DFT results

CrCdO2 (R-3m, rhombohedral)
functional: PET-OMat-S (machine-learned potential)
bulk modulus B0: 121 GPa

BeCo2Si (P4/mmm, tetragonal)
functional: DFT-HSE06
bulk modulus B0: 248 GPa

MgMn7S4Se4 (P3m1, trigonal)
functional: PET-OMat-S (machine-learned potential)
remark: not the ground state
bulk modulus B0: 51 GPa

Ta3Si5Ge (C2, monoclinic)
functional: DFT-r2SCAN
bulk modulus B0: 190 GPa

AgCu8 (P-31m)
functional: PET-OMat-S (machine-learned potential)
bulk modulus B0: 133 GPa

Al4TeSe5 (C2, monoclinic)
functional: DFT-PBEsol
bulk modulus B0: 76 GPa

Ga2Al4P3As3 (Cm, monoclinic)
functional: MACE-MPA-0 (machine-learned potential)
bulk modulus B0: 84 GPa

HfZr3Co4 (Pmmm)
functional: MACE-MPA-0 (machine-learned potential)
bulk modulus B0: 131 GPa

Co6Cu3AlIn2 (C2/m, monoclinic)
functional: DFT-PBEsol
bulk modulus B0: 164 GPa

CsNaOsO4 (I-4, tetragonal)
functional: MACE-MPA-0 (machine-learned potential)
bulk modulus B0: 17 GPa

Mg2Hg2Zn3S7 (Cm, monoclinic)
functional: MACE-MPA-0 (machine-learned potential)
bulk modulus B0: 59 GPa

CdHg3STe3 (Pmm2, orthorhombic)
functional: PET-OMAD-S (machine-learned potential)
bulk modulus B0: 43 GPa

RhCo3Ni2 (Amm2)
functional: DFT-r2SCAN
bulk modulus B0: 227 GPa

Sc5AsO4 (Immm, orthorhombic)
functional: DFT-PBEsol
bulk modulus B0: 146 GPa

LaCoSiP (P4/nmm, tetragonal)
functional: DFT-r2SCAN
bulk modulus B0: 97 GPa

Ba2SrCaSe3S (P1)
functional: SevenNet-l3i5 (machine-learned potential)
bulk modulus B0: 40 GPa

Al2BiSbO8 (Immm, orthorhombic)
functional: DFT-PBEsol
bulk modulus B0: 198 GPa

Y2HfCu6 (P6/mmm)
functional: DFT-PBEsol
bulk modulus B0: 102 GPa

MgYAu2 (Amm2)
functional: DFT-r2SCAN
bulk modulus B0: 81 GPa

BaAg2Sn3 (P6/mmm, hexagonal)
functional: DFT-PBEsol
bulk modulus B0: 55 GPa

LiMnZrS4 (Imma, orthorhombic)
functional: PET-OMat-S (machine-learned potential)
remark: doubtful: it relaxed to a cell whose proportions differ from the given one's by over 8%
bulk modulus B0: 50 GPa

Pt2Cu4Al9 (P-3m1, trigonal)
functional: EAM (force field)
remark: doubtful: it relaxed to a cell whose proportions differ from the given one's by over 8%
bulk modulus B0: 87 GPa

V4AuAlB2 (P-6m2, hexagonal), constrained to the V4AuAlC2 lattice
functional: MACE-MPA-0 (machine-learned potential)
bulk modulus B0: 167 GPa

Cd2Al (Immm)
functional: PET-MAD-S 1.6 (machine-learned potential)
bulk modulus B0: 67 GPa

Y3AlN (Pm-3m, cubic)
functional: PET-OMat-S (machine-learned potential)
bulk modulus B0: 84 GPa

MnNi12Ag3 (P4/mmm, tetragonal)
functional: DFT-PBEsol
bulk modulus B0: 193 GPa

Co6BGa2 (P-62m, hexagonal)
functional: PET-OMat-S (machine-learned potential)
bulk modulus B0: 173 GPa

FeCoIn (I4mm, tetragonal)
functional: DFT (LDA)
bulk modulus B0: 161 GPa

BeZn3TeS3 (Ima2, orthorhombic)
functional: PET-MAD-S 1.6 (machine-learned potential)
bulk modulus B0: 69 GPa

NbMo (Pm-3m, cubic)
functional: PET-OMat-S (machine-learned potential)
bulk modulus B0: 211 GPa

diamond cubic silicon
functional: PET-OMat-S (machine-learned potential)
bulk modulus B0: 86 GPa
measured: bulk modulus 99 GPa (diamond)

Fe2Co5Ni5 (C2/m, monoclinic)
functional: EAM (force field)
bulk modulus B0: 167 GPa